First-principles data

Formula & System & Functional & Remark & Result \\
\hline
CH2CNC adsorbed on Ir(111) & - & rev-vdW-DF2 & - & d(C_ads–Ir_surf), shortest 1.98 Å; d(N_ads–Ir_surf), shortest 2.21 Å; longest C-N bond length in the adsorbate 1.41 Å; d_C–C of the adsorbed species 1.47 Å; longest C-H bond length in the adsorbate 1.10 Å \\
amorphous 4:2:3 indium-gallium-zinc oxide & H atom (of a hydroxyl; nearest O at 1.039 and 1.45 Å; its O has Ga at 1.84 Å (which has 4 O), Zn at 1.93 Å (4 O)) at interstitial H (charge -1; as a hydroxyl; nearest metals Ga at 2.2 Å, Zn at 2.2 Å, Ga at 2.5 Å, Zn at 2.6 Å and In at 3.1 Å) & DFT (r2SCAN) & such values missed their lab check, which had only other elements; a learned potential made the glass; metals trap two of the electrons, and in HSE06 such forms are almost never as stable as charge +1; includes a lasting rearrangement of the glass & electric quadrupole coupling constant C_Q of the ²H nucleus 0.117 MHz; asymmetry parameter of the nuclear quadrupole interaction 0.20 \\